DFT results

## W2CO in #9
DFT-PBE results
DOS near EF (about ±0.4 eV): 0.423 states/eV per atom

## Ti5V3Si8 in #65, +2% uniaxial strain along [001]
DFT (LDA) results
DOS near EF (about ±0.4 eV): 0.743 states/eV per atom

## Au2In6Sn in #164, P-3m1 order with 17% unlike pairs
DFT (r2SCAN) results
remark: doubtful
DOS near EF (about ±0.4 eV): 0.309 states/eV per atom

## Co3NiSi8 in Cmmm
RPBE results
DOS near EF (about ±0.4 eV): 0.269 states/eV per atom